DFT results

When the complex formed by a nitrogen substitutional on oxygen and a fluorine substitutional on oxygen in MgO (minimum-energy configuration at every charge state) is calculated with HSE06 (remark: the pair may not be bound; the supercell may bias an open shell's anisotropy; not checked against measurements), the lowest (most negative or least positive) strain derivative of the formation energy among defect orientations, (001) biaxial tension, charge state +2, Fermi level at the valence band maximum is -118 meV/%, the maximum dE_f/dε over defect orientations for biaxial tensile strain in the (001) plane, q = +2, EF at the VBM is -97 meV/%, the rate of change of the formation energy with uniaxial-stress tensile strain along [110], q = +2, Fermi energy at the valence band edge, lowest value over orientations is -72 meV/% and the strain coefficient of the formation energy (tension positive) for uniaxial loading along [110] with free lateral relaxation, most positive over orientations, charge +2, Fermi level at EV is -20 meV/%.
When the boron–oxygen neutral-atom pair in isolation (lowest-energy electronic solution found) is calculated with scalar-relativistic r²SCAN, the highest occupied molecular orbital energy at a separation of 0.25 Å is -3.10 eV, the highest occupied molecular orbital energy at a separation of 0.3 Å is -2.88 eV, the highest occupied molecular orbital energy at a separation of 0.35 Å is -2.74 eV, the highest occupied molecular orbital energy at a separation of 0.4 Å is -2.63 eV, the highest occupied molecular orbital energy at a separation of 0.45 Å is -2.45 eV and the highest occupied molecular orbital energy at a separation of 0.5 Å is -5.20 eV.
When the complex formed by a gallium vacancy defect and a tin substitutional on gallium in beta-Ga₂O₃ [No. 12] (in the energetically most favorable arrangement on its migration route) is calculated with HSE06 (remark: depends on the cell's size; not checked against measurements), the defect relaxation volume in charge state -2 at EF = E_VBM is 8.1 Å³ and the relaxation volume for q = -2, EF at the CBM is -6.8 Å³.
We ran r²SCAN+rVV10 on rescaled rev-vdW-DF2 geometries on Ge in place of one Si atom in the top plane of the Ni/Si-terminated NiSi(010) surface (axes b < a < c) (remark: the same calculation in rev-vdW-DF2 missed its lab check on pure metals) and found that its Ge-for-Si substitution energy vs. solid germanium and silicon is -0.09 eV and its segregation energy E_seg with respect to the same type of site at a depth of 5.0 Å (negative if this site is favoured) is -0.58 eV.
We ran rev-vdW-DF2 on the band of the rock of CH3 bonded to Si (the highest in wavenumber of 3 such; 3 modes per cell) at the reacting site after the step SiMe3(NMe2) → SiMe3* + NMe2* on adsorbate-free (1̄11) face of monoclinic-phase HfO₂ (cell covering 1.3 square nanometres) (remark: not checked against measurements; the product may have lower forms) and found that its IIR per cell (E ⊥ surface) is 17 km/mol.
When a free-standing (001) film of 6 cation layers cut from monoclinic (P21/c) ZrO2 (with 4 H2O taken up on each face per 27 Å² cell) is calculated with HSE06 on r²SCAN+rVV10 geometries (remark: not checked against measurements; some molecules are loosely bound and turn easily; sensitive to the arrangement of H; the k-mesh can miss a band edge), the electron affinity from the bulk CBM, averaged over both surfaces is 2.33 eV.
When an Al atom (bonded to 4 O at 1.78 to 1.92 Å; 2.1 Å from the defect's centre; 0.1 Å into the amorphous Al2O3 from the interface) at an O vacancy (charge +2; 0.6 Å into the amorphous ZrO2 from the interface) in a stack of amorphous ZrO2 on amorphous Al2O3 is calculated with r²SCAN ΔSCF on HSE06 geometries (remark: atoms' shifts narrowly missed their lab check; one small model of the interface; includes a wider rearrangement of the stack; the frozen core made Al's shifts 12% off in test molecules), the Al 2p core-level shift (CLS) referenced to the same atom in the defect-free cell is 0.84 eV.
When Pt [No. 225] (shear plane (111), shear direction [1̄1̄2], remaining stresses zero) is calculated with r²SCAN (remark: a lower, probably false magnetic state was set aside), the energy increase ΔE relative to the unsheared crystal at 1.4% shear strain is 0.4 meV per atom and the energy increase ΔE relative to the unsheared crystal at 3.5% shear strain is 2.9 meV per atom.
When the gas-phase dissociative ionization e⁻ + nPrCHO → CH3CH2CH2CO + H⁺ + 2 e⁻ (parent molecule: butanal) is calculated with r²SCAN-D4//ωB97X-D3(BJ), the 0 K thermochemical limit for the reaction is 17.21 eV.
When AlN (wurtzite), Zn content 4.17% and Ge content 4.17% of cation sites (zero stress, single Al₄₄Zn₂Ge₂N₄₈ SQS, monodomain state) is calculated with r²SCAN (remark: not checked against measurements), the stress-form piezoelectric constant (e33) is 1.39 C/m², the stress-form piezoelectric constant (e31) is -0.56 C/m², the stress-form piezoelectric constant (e15) is -0.30 C/m² and the effective e31 of a clamped film is -0.93 C/m².
We ran HSE06 ΔSCF on r²SCAN geometries on a hydroxyl's O at interstitial H (charge +1) in amorphous InGaZnO4 of low density (5.53 g/cm³) (remark: a learned potential made the glass; without the cell's charged background, about 0.2 eV higher per unit of positive charge; some sites aren't minima in HSE06; some sites include a lasting rearrangement of the glass) and found that its average O 1s binding energy shift of the 3 O atoms coordinated by 3 In, with respect to the O average in the defect-free film is 1.29 eV, its O 1s core-level binding energy shift relative to the O average in the defect-free film, averaged over the 4 sites bonded to 1 In and 1 Ga is 1.74 eV and its mean O 1s binding energy of the 3 sites bound to 1 In, 1 Ga and 1 Zn minus that of all O atoms in the defect-free film is 1.80 eV.
When the gas-phase dissociative ionization e⁻ + Ni(CO)2(thf) → Ni(CO)(thf)⁺ + CO + 2 e⁻ (thf: tetrahydrofuran) is calculated with r²SCAN-D4//ωB97X-D3(BJ) (remark: not checked against measurements; the double hybrid and the other functionals disagree), the 0 K thermochemical limit for the reaction is 8.38 eV.
We ran ωB97M-V//ωB97X-D3(BJ) on gaseous HfCl(NH3) (name: amminechlorohafnium) (remark: not checked against measurements) and found that its VEA is 0.03 eV.
When the band of the O-H stretch of OH bonded to two Al (the lower in wavenumber of 2 such; 2 modes per cell) at the reacting site before the step O-H* + Hf(OMe)4 → O-Hf(OMe)3* + MeOH on OH-terminated α-Al₂O₃(0001) with 15.3 bridging OH nm⁻² (cell covering 1.4 square nanometres) is calculated with rev-vdW-DF2 (remark: not checked against measurements), the IIR per cell (E ⊥ surface) is 13 km/mol.
When a surface Al atom (bonded to O and 3 N; 1.8 Å below the surface's top heavy atom; one of 12 alike) of (3OH + H₂O)/AlN(0001) with one adsorbate on each top-layer Al is calculated with r²SCAN on r²SCAN+rVV10 geometries (remark: the slab has an unscreened polarization field; the surface is metastable, as it has a lower form), the ground-state q_Bader(Al) is 2.42 e, the final-state Bader charge of Al, including the core-hole charge is 2.75 e and the spread of initial-state Al 2p3/2 binding-energy shifts over like sites (maximum minus minimum) is 0.69 eV.
We ran r²SCAN-D4/SMD//B3LYP-D4 on neutral Si–O bond hydrolysis in SiF₃–OSi(OH)₃ (SiO₂ cluster model) in water (+3 explicit H2O, pure H2O, associative) (remark: this method missed its lab check) and found that its relative Gibbs energy of TS4 (Si-O bond breaking, 25 °C, separated reactants set to zero) is 20.9 kJ/mol and its relative free energy of the product complex (PC) at 25 °C, with the sum of the isolated reactants set to zero is 1.8 kJ/mol.